Computed values

crystal & symmetry & system & method & remark & result \\
\hline
HgAs$_2$O$_6$ & P$\bar{3}$1m & - & HSE06+D3 & - & enthalpy of formation -1.11 eV/atom \\
AgAuS & Cmcm & - & r2SCAN & without LO-TO splitting & top zone-centre optical mode 343 cm-1 \\
ordered ZnGe$_{0.5}$Si$_{0.5}$As$_2$ & P222$_1$ & - & r²SCAN+rVV10 & - & electron effective mass m* 0.20 m_e \\
CoMnFe$_2$O$_6$ & R3 & - & r²SCAN+U & - & atomic volume 9.9 Å3/atom \\
BaCd$_2$ & Imma & - & PBEsol & - & logarithmically averaged phonon energy ħω_log 6.0 meV; London penetration depth λ$_L$ in the clean limit 82 nm; clean-limit coherence length 4062 nm; λ$_{ep}$⟨(ħω)²⟩ 24 meV²; clean-limit depairing current density 0 MA/cm² \\
molybdenum sulfide selenide & R3m & - & r²SCAN+rVV10 & - & magnetic moment 0.00 Bohr magnetons per atom \\
sodium tetrafluoroaluminate & R$\bar{3}$m & - & r2SCAN & - & D$_{calc}$ 2.60 g/cc; energy relative to the most stable decomposition products 63 meV/atom; E$_{coh}$ 4.92 eV/atom \\
LaTh$_2$B$_2$C$_3$ & P2/m & - & r²SCAN+rVV10 & - & D$_{calc}$ 8.29 g/cc; energy relative to the most stable decomposition products 153 meV/atom; E$_{coh}$ 6.96 eV/atom; DOS at the Fermi level 0.53 per eV per atom \\
BaPtSb & P6$_3$/mmc & - & phonons alone in r²SCAN, at 300 K & - & electron mean free path λ at room temperature (r2SCAN) 3.2 nm \\
NH$_3$F & R$\bar{3}$m & - & rev-vdW-DF2 & - & D$_{calc}$ 1.47 g/cc; energy relative to the most stable decomposition products 118 meV/atom \\
silver hexacyanoiridate & Im$\bar{3}$m & - & r2SCAN & - & enthalpy of formation 0.33 eV/atom \\
ThIrP & P6$_3$/mmc & - & r2SCAN & - & D$_{calc}$ 12.62 g/cc; E$_{coh}$ 6.87 eV/atom; DOS at the Fermi level 0.437 per eV per atom \\
LiGaSi$_2$O$_6$ clinopyroxene & C2/c & - & an optimally tuned hybrid (PBE-based, with a spin-orbit correction) & - & calculated optimally tuned hybrid-functional separation between the lowest direct gap and the fundamental gap 0.16 eV \\
LiErO$_2$ & I4$_1$/amd & - & r2SCAN & 4f moments left out & magnetic moment 0.00 Bohr magnetons per atom \\
Li7Sc7Al6 & P4/mmm & - & PBEsol & - & enthalpy of formation -0.26 eV/atom \\
OsSeS & Pmn2$_1$ & - & r2SCAN & - & static dielectric constant 22.7 \\
Bi$_3$Ir$_2$I$_3$ & R32 & - & HSE06 & - & calculated band gap 0.00 eV \\
LaIn$_3$O$_6$ & R3 & - & HSE06 & - & magnetic moment 0.00 Bohr magnetons per atom \\
cadmium thiocyanate & C2/m & - & r²SCAN+D4 & - & atomic volume 19.0 Å3/atom \\
RbCdSb & P6$_3$/mmc & - & HSE06 & - & calculated band gap 0.75 eV \\
dibarium nitride & R$\bar{3}$m & - & r2SCAN & - & r2SCAN square-wire resistivity ρ (w = 8 nm, T = 300 K) 74.2 micro-ohm cm \\
rock-salt AgCl & Fm-3m & - & at 0 K, the Pockels tensor & - & max. clamped EO coefficient r$_{ij}$ 0.00 pm/V; maximum clamped electro-optic figure of merit n³r/ε (ε along the field) 0.00 pm/V; maximum n³r (clamped) 0.00 pm/V \\
NaBiS2 & R-3m & - & r²SCAN+rVV10 & - & atomic volume 23.5 Å3/atom \\
KPd$_2$Se$_3$ & P$\bar{3}$m1 & element: Pd & r²SCAN, with a core hole & - & mean Pd 3d5/2 core-level binding energy from core-hole calculations 336.32 eV; range of Pd 3d5/2 core-level binding energies across sites 0.94 eV \\